Task: estimate the r2SCAN+rVV10 result for Ga₂Te₂Se (#9).
Answer: distance to the next valence band 0.00 eV

Task: estimate the r2SCAN+rVV10 result for the barium palladium bismuth antimonide Ba₂Pd₄BiSb₃ (#115).
Answer: states at the Fermi level per eV per atom of its element (Ba 5d) 0.43, states at the Fermi level per eV per atom of its element (Pd 4d) 0.30, states at the Fermi level per eV per atom of its element (Bi 6s) 0.030, states at the Fermi level per eV per atom of its element (Bi 6p) 0.46, states at the Fermi level per eV per atom of its element (Sb 5s) 0.043 and states at the Fermi level per eV per atom of its element (Sb 5p) 0.55